Simulation summary

Q: What does RPBE//rev-vdW-DF2 give for the reaction Ru(MeCp)2* → Ru(MeCp)* + (MeCp)* on Ru(0001) precovered with 10.1 H per nm² (supercell area of 1.59 nm²) (remark: the search may have missed a lower arrangement of the layer; the clean surface was searched harder than the layer; DFT didn't follow the whole path; the clean surface's value is doubtful)?
A: The transition-state destabilization relative to the clean surface, both energies referenced to the gas (positive = less stable) is 0.57 eV.

Task: estimate the optB88-vdW//rev-vdW-DF2 result for the dissociation of adsorbed (CH3)3CNH2 into adsorbed CH3C(CH2)(CH3)NH2 and H on Mo(110) with 2.3 preadsorbed Cp ligands per nm² (supercell area of 1.75 nm²) (remark: the same calculation in rev-vdW-DF2 missed its lab check on clean surfaces' barriers; the clean surface's cell may differ in width).
Answer: transition-state destabilization relative to the clean surface, both energies referenced to the gas (positive = less stable) 0.34 eV

Task: estimate the rev-vdW-DF2 result for the reaction Ti(C6H6)2* → Ti(cyclo[CCHCHCHCHCH])(C6H6)* + H* on Si-terminated C54-TiSi2(111) precovered with 8.8 Cl per nm² (1.82 nm² cell) (remark: this method missed its lab check on clean surfaces' barriers; the layer has a lower arrangement that the search missed; the barrier may be far too high, as the path may not begin at the reactant's lowest pose; the surface itself rearranges; the layer rearranges into a higher form than its reference, and a lower one may exist; may include a further rebuilding of the surface; only an estimate, as no saddle converged; it binds differently on the clean surface).
Answer: transition-state destabilization relative to the clean surface, both energies referenced to the gas (positive = less stable) 0.16 eV

Task: estimate the rev-vdW-DF2 result for the dissociation of adsorbed HCOOH into adsorbed HCOO and H on Ir(211) with 1.6 preadsorbed Cp ligands per nm² (supercell area of 1.82 nm²) (remark: this method missed its lab check on clean surfaces' barriers; the clean surface's cell may differ in width).
Answer: transition-state destabilization relative to the clean surface, both energies referenced to the gas (positive = less stable) -0.05 eV